crystal	symmetry	case	method	remark	result
Si(100)-(2×1), with one H on each dimer atom	-	reaction Si-H* + HfCl4 → Si-Cl* + HfHCl3, 1.18 nm² cell	ωB97M-V//r2SCAN+rVV10	not checked against measurements	reaction energy from the separated reactants to the adsorbed products 0.34 eV; overall reaction energy, separated reactants to separated products 1.08 eV; gaseous product desorption energy 0.74 eV
cleavage of the Cu(OH)–OH bond in gas-phase Cu(OH)2	-	-	ωB97M-V//ωB97X-D3(BJ)	not checked against measurements; the double hybrid and the other functionals disagree	D_0 2.94 eV
H-terminated Si0.5Ge0.5(100)-(2×1) (one H per dimer atom)	-	reaction Ge-H* + aniline → Ge-NHPh* + H2, A = 1.22 nm² per cell	HSE06-D3(BJ)//r2SCAN+rVV10	not checked against measurements; one random arrangement of the alloy	overall reaction energy, separated reactants to separated products -0.08 eV
clean TiN(100)	-	reaction hexyne → C6H9* + H* (by C-H scission, with the H going to the surface's N; hexyne = 3-hexyne), at a gas pressure of 10 Pa, in a 1.16 nm² simulation cell	transition-state theory on r2SCAN+rVV10	this method missed its lab check on sticking probabilities; the product can fall back, so it assumes a further step that takes 1 s; with estimated vibrations	log10 of net reaction events per site per second at 150 °C, disregarding competing reactions -8.7; log10 of net reaction events per site per second at 250 °C, disregarding competing reactions -9.5; log10 of net reaction events per site per second at 350 °C, disregarding competing reactions -10.1; log10 of net reaction events per site per second at 450 °C, disregarding competing reactions -10.5
interstitially incorporated Re in amorphous Ta36Si14N50	-	initially placed in the largest voids and relaxed, averaged over sites	RPBE on r2SCAN geometries	the same calculation in r2SCAN missed its lab check; a learned potential made the glass; the electronic state varies in some hops; the glass settled further at some sites; single hops understate the barrier to diffusion	activation energy of the lowest-barrier elementary jump 1.57 eV; solution energy at the saddle point of the lowest-barrier hop, relative to bulk Re 2.59 eV
Cl⁻ production by DEA to gas-phase RhCl(OH) with Rh(OH) as the neutral fragment	-	-	ωB97M-V//ωB97X-D3(BJ)	not checked against measurements	Eth (thermochemical, 0 K) -0.16 eV
alpha-quartz SiO2	-	pair made of a B substitutional on Si and a vacancy on the O sublattice, spin state with total moment 0 μB for defect charge +1 and 1 μB for defect charge 0, metastable form of the defect at charge 0	HSE06	other motions may carry the capture; one vibration describes it poorly; from an extrapolated curve; such barriers missed their lab check, and real ones can be far lower	Marcus barrier for valence-band hole capture by the 0 charge state 0.35 eV
In substituting for Se in free-standing monolayer InSe	-	-	HSE06	a further charge may be stable	lowest-energy charge state for a mid-gap Fermi level 0.00 e; highest stable charge state 1 e; q_min (stable charge states) -1 e
non-crystalline In–Ga–Zn oxide with [In]:[Ga]:[Zn] = 3:1:2	-	O atom (bonded to 4 In; 2.29 Å from the defect) at an O vacancy (charge +2; the missing O was bonded to 3 In and 1 Zn; nearest metals Zn at 1.9 Å, In at 2.3 Å, In at 2.4 Å, In at 2.6 Å and In at 3.4 Å)	LAK on r2SCAN geometries	such values missed their lab check; a learned potential made the glass; includes a lasting rearrangement of the glass	¹⁷O QCC (C_Q) 0.86 MHz
gaseous TaMe2	-	name: dimethyltantalum	ωB97X-D3(BJ)	-	Hirshfeld charge q(Ta) 0.32 e; Hirshfeld charge on each CH3 ligand -0.16 e; spin population (Hirshfeld) of the tantalum atom 0.97; spin population (Hirshfeld) of each Me ligand 0.02
Pca21-phase HfO2 in which Ce fills adjacent cation planes normal to b in turn, on 6.25% of the cation sites	-	σ = 0, Hf30Ce2O64 simulation cell, monodomain, direction 1 = longest axis, direction 3 = +P defined from the fluorite structure	PBEsol	not checked against measurements	piezoelectric coefficient e33 -1.50 C/m²; piezoelectric coefficient e31 -1.52 C/m²; piezoelectric coefficient e32 -1.43 C/m²; piezoelectric coefficient e15 -0.20 C/m²; piezoelectric coefficient e24 0.67 C/m²
dissociative electron ionisation of an isolated GaCl2(NH3) molecule into GaCl2⁺, neutral NH3 and 2 outgoing electrons	-	-	r2SCAN-D4//ωB97X-D3(BJ)	not checked against measurements	Eth (thermochemical, 0 K) 9.24 eV
wurtzite-structure Al0.75Sc0.25N with 6.25% cation-site occupancy by silicon and 2.08% charge-compensating metal-site vacancies	-	(0001) film, -2% biaxial strain, one Al32Sc12Si3N48 SQS, single-domain	LDA	not checked against measurements	C11 337 GPa; C12 168 GPa; C13 128 GPa; C33 274 GPa; C44 83 GPa
the reaction CH3NC(CH)O* → CH3NC(C)O* + H* on Ru(10-11)	-	-	optB88-vdW//rev-vdW-DF2	not checked against measurements	energy of reaction with all species adsorbed separately -0.23 eV
Al3Sc	Pm-3m	(210) face, outer planes as cut: Al2/AlSc/Al2/AlSc at depths of 0.0/0.9/1.8/2.7 Å	RPBE//rev-vdW-DF2	not checked against measurements	work function φ 4.42 eV
C2H2(ads) → CHC(ads) + H(ads) on Al-terminated Al3Ti(110)	-	-	harmonic transition-state theory on RPBE//rev-vdW-DF2	-	lg(k_fwd/s⁻¹) at 200 °C 4.9; lg(k_fwd/s⁻¹) at 300 °C 6.4; lg(k_fwd/s⁻¹) at 400 °C 7.5; log10 of the reverse rate constant in s⁻¹ at 300 °C, per site at unit coverages 11.1; common logarithm of the reaction probability per molecule striking the surface from the gas at 300 °C 0.0
non-crystalline In–Ga–Zn oxide with [In]:[Ga]:[Zn] = 1:3:6	-	Zn atom (bonded to 3 O; 1.44 Å from the defect) at an O vacancy holding one H (charge -1; as H on metal; the missing O was bonded to 1 Ga and 3 Zn; nearest metals Zn at 1.4 Å, Zn at 1.4 Å, Zn at 1.6 Å, Zn at 3.4 Å and Zn at 3.4 Å)	LAK on r2SCAN geometries	such values missed their lab check; a learned potential made the glass; metals trap two of the electrons, and in HSE06 such forms are almost never as stable as charge +1	⁶⁷Zn quadrupolar coupling constant C_Q 21.8 MHz
•N≡Ga3 center near the interface of Al2O3 on GaN(0001)	-	1.0 Å into the GaN from interface 2, the N face, (000-1), of GaN against Al2O3, total charge +1, reaction: among the atoms of N-H + H on an anion, a step that breaks N-H, O-H, Al-O, Al-O and Al-O and forms N-H, O-Al and O-H	r2SCAN + harmonic transition-state theory	one path at one site in one model; a more direct path may be much lower; more than one step, with one saddle converged; only H's modes are counted; no tunnelling; not checked against measurements	reverse-rate isotope ratio, H over D, at T = 125 °C 3.9; reverse-rate isotope ratio, H over D, at T = 400 °C 2.3
the reaction CH3N(C)CHC* → CH3NC* + CHC* on Ni(111)	-	-	RPBE//rev-vdW-DF2	-	forward barrier Ea,fwd, referenced to the adsorbed reactant 1.30 eV
gas-phase dissociative electron attachment e⁻ + WOF4(NHMe2) → WOF4⁻ + HNMe2	-	-	ωB97M-V//ωB97X-D3(BJ)	not checked against measurements	Eth (thermochemical, 0 K) -1.25 eV
a-In2O3:Cl_i	-	Fermi level at the conduction band edge, relative to ½Cl2	HISS	a learned potential made the glass; not checked against measurements	SD of E_form over sites (charge state -1) 0.48 eV
amorphous InGaZnO4 cooled from the melt at 3 K/ps	-	O atom (of a hydroxyl; neighbours Zn at 2.13 Å (which has 5 O), In at 2.21 Å (5 O), In at 2.49 Å (6 O); H at 0.970 Å; 0.97 Å from the defect) at interstitial H (charge +1; as a hydroxyl; nearest metals Zn at 2.4 Å, Zn at 2.5 Å, In at 2.6 Å, In at 2.8 Å and Ga at 3.3 Å), 1 eV broadening, energies calibrated against the measured ZnO peak	LAK with a full core hole on r2SCAN geometries	such values missed their lab check; a learned potential made the glass	leading-edge position of the O K-edge XAS at σ_abs = 0.25 Mb 533.07 eV; intensity-weighted mean energy of the O K-edge absorption (528–548 eV) 539.03 eV; O K-edge NEXAFS peak position (1st of 2) 535.2 eV; hν at the 2nd of 2 O K-edge absorption maxima 538.8 eV
amorphous indium gallium oxide with an atomic In:Ga ratio of 3:1	-	O atom (neighbours Ga at 1.91 Å (which has 4 O), In at 2.18 Å (5 O), In at 2.29 Å (6 O), In at 2.36 Å (6 O); 3.76 Å from the defect) at an O vacancy (charge +2; the missing O was bonded to 2 In and 2 Ga; nearest metals In at 2.2 Å, Ga at 2.4 Å, In at 2.5 Å, Ga at 2.6 Å and Ga at 3.4 Å)	r2SCAN	such values missed their lab check; a learned potential made the glass; includes a lasting rearrangement of the glass	¹⁷O QCC (C_Q) 2.63 MHz; ηQ 0.68
fourth transition state in the aqueous cleavage of the Si-N bond of SiF3-NHSiH3 (a cluster model of silicon nitride) by water (helped by F⁻)	-	3 further explicit waters, etchant at 1 mol/L, associative path; at this point: Si-F breaks	B3LYP-D4/C-PCM	-	d(Si–N) for the bond to the leaving group 1.953 Å; absolute value of the imaginary frequency 99 cm^-1